With GW (G0W0@PBE), we obtain for gallium aluminum phosphide (Ga$_{2}$AlP$_{3}$) (I$\bar{4}$m2) a theoretical band gap of 2.20 eV.
With GGA-PBEsol, we obtain for Ga$_{2}$NP (P3m1) (+2.4% uniaxial strain along [0001], other dimensions held) a density of states within about 0.2 eV of the Fermi level of 0.097 states/eV per atom, an energy relative to the unstrained cell of 6.607 meV/atom and a uniaxial stress, positive in tension of 5.599 GPa.